Calculated properties

At the DFT-HSE06 level, rhombohedral Al2LaLuO6 (space group R32) shows a formation energy of -3.4 eV/atom.

According to DFT-PBE, orthorhombic EuF4Mg (space group Cmc21) has a formation energy of -3.6 eV/atom.

According to vdW-DF-cx, sulphotsumoite (Bi3STe2) has a formation energy of -0.2 eV/atom.

At the r2SCAN+rVV10 level, orthorhombic CuGeInS4 (space group Imma) shows a formation energy of -0.5 eV/atom.

According to DFT-PBE, C15 Be2Cu has a formation energy of -0.1 eV/atom.

At the DFT-r2SCAN level, VMnOs4Ge2 (space group P4/mmm) shows a formation energy of -0.1 eV/atom.

At the DFT-r2SCAN level, hexagonal IrPZr (space group P-6m2) shows a formation energy of -1.1 eV/atom.

At the HSE06+D3 level, Al4O5Cl2 (space group Immm) shows a formation energy of -2.8 eV/atom.

At the DFT-r2SCAN level, Na3Ni2SbO6 (space group C2/m) shows a formation energy of -1.7 eV/atom.

At the DFT-r2SCAN level, tetragonal Ag5Ca9Si4 (space group P4/mmm) shows a formation energy of -0.3 eV/atom.

At the r2SCAN+U level, FeF3 (space group Amm2) shows a formation energy of -2.6 eV/atom. Experimentally, FeF3 (R-3c) has a formation enthalpy of -1042 kJ/mol (298 K).

According to DFT-r2SCAN, monoclinic As2Cu3KO10 (space group C2/m) has a formation energy of -1.0 eV/atom.

According to DFT-r2SCAN, tetragonal LiNaO4S (space group I-4) has a formation energy of -2.0 eV/atom.

According to DFT-PBE, monoclinic O4Pb5Te (space group P21/m) has a formation energy of -0.9 eV/atom.

According to DFT-r2SCAN, BaCa2Cd4Zn2 (space group Imma) has a formation energy of -0.3 eV/atom.

According to DFT-r2SCAN, CsPb (space group P42/nmc) has a formation energy of -0.4 eV/atom.

At the DFT-r2SCAN level, RbPaS3 (space group Pm-3m) shows a formation energy of -1.8 eV/atom.

At the DFT-r2SCAN level, MgTiN2 (space group R-3m) shows a formation energy of -1.6 eV/atom.

According to r2SCAN+U+rVV10, Zn3MnO4 (space group P3m1) has a formation energy of -1.7 eV/atom.

According to DFT-r2SCAN, hexagonal C2MoTi (space group P63/mmc) (nonmagnetic calculation) has a formation energy of -0.6 eV/atom.

At the DFT-HSE06 level, monoclinic O8RuS2Tl (space group C2/m) shows a formation energy of -1.3 eV/atom.

At the DFT-r2SCAN level, hexagonal S5ScTi4 (space group P-6m2) shows a formation energy of -1.7 eV/atom.

According to DFT-r2SCAN, NaPuF4 (space group P3) has a formation energy of -3.8 eV/atom.

At the PBE0 level, monoclinic BLiMgO3 (space group C2/c) shows a formation energy of -2.6 eV/atom.

According to DFT-r2SCAN, rhombohedral RhS3Sc (space group R-3) has a formation energy of -1.4 eV/atom.

According to DFT-r2SCAN, BeCN2 (space group P-4m2) has a formation energy of -0.3 eV/atom.

According to DFT-r2SCAN, tetragonal B2Fe2Sc (space group I4/mmm) has a formation energy of -0.5 eV/atom.

At the r2SCAN+rVV10 level, monoclinic Cl2F2Ru (space group P21/c) shows a formation energy of -1.3 eV/atom.

According to DFT-r2SCAN, MnAg7O2 (space group C2/m) has a formation energy of -0.6 eV/atom.

At the DFT-r2SCAN level, 1T-Lu2CCl2 (space group P-3m1) shows a formation energy of -1.8 eV/atom.

According to DFT-r2SCAN, LiAgF3 (space group P-1) has a formation energy of -2.0 eV/atom.

At the DFT-r2SCAN level, monoclinic Ni2P6Pt (space group P21) shows a formation energy of -0.5 eV/atom.